Calculated properties

Crystal; Space group; Functional; HSE06 ionization potential [eV]; Hybrid-functional (HSE06) electron affinity at the most stable facet [eV]
VTaTi3O11 (001) surface; P2_1/m; HSE06, as a correction to r2SCAN+rVV10; 9.78; 7.63